MgRh (space group Pm$\bar{3}$m, No. 221), in the RhAl lattice | DFT (r2SCAN) (remark: doubtful) | ⟨v$_F$⟩ 8.312 10⁵ m/s
MgCO$_3$ (space group Pnma, No. 62) | SCAN | calculated lowest direct band-gap energy E$_{dir}$ 5.255 eV
PbMgO$_2$, two-dimensional crystal, biaxial in-plane strain ε = +1.5% | DFT-PBEsol | total energy per atom referenced to zero strain 4.389 meV/atom | average in-plane stress (tensile positive) 1.288 N/m
PtHf$_3$S$_8$ (space group P2/m, No. 10) | PBE+D3(BJ) | average volume per atom 20.8 Å3/atom
wurtzite BP | DFT-PBE | G$_{Hill}$ 163.0 GPa | isotropic Young's modulus in the Voigt–Reuss–Hill (VRH) scheme 366.4 GPa | elastic constant C$_{11}$ 402.9 GPa | elastic constant C$_{12}$ 56.72 GPa | elastic constant C$_{13}$ 22.95 GPa [experimental value: BP (F-43m): shear modulus = 136 GPa, Young's modulus = 324 GPa]
stishovite (SiO$_2$), -1.2% axial strain in the [110] direction | BKS (force field) | total energy per atom referenced to zero strain 2.227 meV/atom | uniaxial stress (+ tensile, − compressive) -7.919 GPa
Al$_3$GaN$_4$ (space group Pm, No. 6), (010) plane strained biaxially by +2% | DFT (r2SCAN) | average volume per atom 11.0 Å3/atom
SnZrSr$_2$O$_6$ (space group P4/m, No. 83), (001) plane strained biaxially by +2% | DFT-PBE | conduction-band effective mass 0.42 m_0